DFT-r2SCAN gives tetragonal EuNi9Ge4 [I4/mcm, No. 140] an occupation n_4s per Ge atom of 1.4, a centre of gravity of the occupied Ge 4s states with respect to the Fermi energy of -9.73 eV, an occupation n_4p per Ge atom of 3.1 and a centre of gravity of the occupied Ge 4p states with respect to the Fermi energy of -4.41 eV.
DFT-r2SCAN gives trigonal CaGaSn [P3m1, No. 156] an occupation n_5p per Sn atom of 3.2 and a centre of gravity of the occupied Sn 5p states with respect to the Fermi energy of -2.82 eV.
DFT-r2SCAN predicts that Na2PbO2 [Pbcn] has an occupation n_6s per Pb atom of 1.5, a DOS-weighted average of E − E_VBM over occupied Pb 6s states of -6.18 eV, an occupation n_6p per Pb atom of 1.4, a DOS-weighted average of E − E_VBM over occupied Pb 6p states of -2.03 eV, an occupation n_2p per O atom of 5.1 and a DOS-weighted average of E − E_VBM over occupied O 2p states of -1.48 eV.
r2SCAN+rVV10 gives rhombohedral Yb2(C3H2O6)3·6H2O [R32, No. 155] an occupation n_2p per C atom of 1.8, a DOS-weighted average of E − E_VBM over occupied C 2p states of -6.15 eV, an occupation n_2p per O atom of 4.7 and a DOS-weighted average of E − E_VBM over occupied O 2p states of -3.69 eV.
r2SCAN+rVV10 predicts that monoclinic K8NbPbAs5 [C2/c, No. 15] has an occupation n_4s per As atom of 1.7, a DOS-weighted average of E − E_VBM over occupied As 4s states of -9.42 eV, an occupation n_4p per As atom of 4.3 and a DOS-weighted average of E − E_VBM over occupied As 4p states of -1.21 eV.
r2SCAN+rVV10 gives triclinic C13H20ClGaN2O2 [P-1, No. 2] an occupation n_3p per Cl atom of 5.5 and a DOS-weighted average of E − E_VBM over occupied Cl 3p states of -2.31 eV.
DFT-r2SCAN gives monoclinic Sc6SnSe3 [P21/m, No. 11] an occupation n_3d per Sc atom of 2.0, a centre of gravity of the occupied Sc 3d states with respect to the Fermi energy of -1.92 eV, an occupation n_5s per Sn atom of 1.4, a centre of gravity of the occupied Sn 5s states with respect to the Fermi energy of -7.84 eV, an occupation n_5p per Sn atom of 3.4 and a centre of gravity of the occupied Sn 5p states with respect to the Fermi energy of -2.36 eV.
DFT-r2SCAN predicts that monoclinic Mg2Au4Zn [C2/m, No. 12] has an occupation n_5d per Au atom of 9.8, a centre of gravity of the occupied Au 5d states with respect to the Fermi energy of -4.93 eV, an occupation n_3d per Zn atom of 10 and a centre of gravity of the occupied Zn 3d states with respect to the Fermi energy of -7.85 eV.
DFT-r2SCAN gives orthorhombic TlCdScF6 [Imma, No. 74] an occupation n_6s per Tl atom of 1.9, a DOS-weighted average of E − E_VBM over occupied Tl 6s states of -1.81 eV, an occupation n_6p per Tl atom of 0.3, a DOS-weighted average of E − E_VBM over occupied Tl 6p states of -1.72 eV, an occupation n_4d per Cd atom of 9.9 and a DOS-weighted average of E − E_VBM over occupied Cd 4d states of -4.56 eV.
DFT-r2SCAN predicts that Na5TbW4O16 [I41/a] has an occupation n_5d per Tb atom of 1.1, a DOS-weighted average of E − E_VBM over occupied Tb 5d states of -2.89 eV, an occupation n_5d per W atom of 3.2, a DOS-weighted average of E − E_VBM over occupied W 5d states of -3.47 eV, an occupation n_2p per O atom of 4.9 and a DOS-weighted average of E − E_VBM over occupied O 2p states of -1.87 eV.
DFT-r2SCAN predicts that orthorhombic CuHgSeCl [Pbam, No. 55] has an occupation n_3d per Cu atom of 9.8, a DOS-weighted average of E − E_VBM over occupied Cu 3d states of -1.68 eV, an occupation n_5d per Hg atom of 9.9, a DOS-weighted average of E − E_VBM over occupied Hg 5d states of -7.17 eV, an occupation n_4p per Se atom of 4.8 and a DOS-weighted average of E − E_VBM over occupied Se 4p states of -3.89 eV.
DFT-r2SCAN gives orthorhombic TiRuAs [Ima2, No. 46] an occupation n_3d per Ti atom of 2.9, a centre of gravity of the occupied Ti 3d states with respect to the Fermi energy of -2.47 eV, an occupation n_4d per Ru atom of 7.3, a centre of gravity of the occupied Ru 4d states with respect to the Fermi energy of -2.98 eV, an occupation n_4s per As atom of 1.5 and a centre of gravity of the occupied As 4s states with respect to the Fermi energy of -12.82 eV.